| crystal | space group | system | method | electron affinity [eV] |
|---|---|---|---|---|
| CdI2 | P-3m1 | sheet, 4 layers | rev-vdW-DF2 | 4.26 |
| rhombohedral F6 Pb1 Pd1 | R-3m | (11-20) surface, d<sub>slab</sub> = 7.3 Å | HSE12s | 6.55 |
| KHO | P21/c | (010) surface, 5.9 Å film | HSEsol | 0.64 |
| BaBi2O6 | Fddd | (010) surface, 4.0 Å film | GGA-PBEsol | 5.28 |